{"formula": "hexagonal MoRu", "sg": "P-6m2, hexagonal", "case": "Mo_{Ru} (q = 0) defect, under +1.2% of biaxial strain in the (0001) plane, 36-atom cell, Mo-rich", "xc": "PBEsol", "ΔEf [eV]": 0.87}
{"formula": "hexagonal niobium carbide", "sg": "P63/mmc, hexagonal", "case": "H_{i} (q = 0) defect, 36-atom cell, Nb-rich", "xc": "SevenNet-0 (machine-learned potential)", "ΔEf [eV]": 1.18}
{"formula": "monoclinic PtNiSi2", "sg": "Pm, monoclinic", "case": "V_{Pt} (q = 0) defect (site 3 of 3), 24-atom cell, from the pure elements", "xc": "r2SCAN", "ΔEf [eV]": 2.13}
{"formula": "AlB2-type ZrB2", "sg": "P6/mmm", "case": "neutral B interstitial, 24-atom cell, B-rich", "xc": "PBEsol", "ΔEf [eV]": 6.27}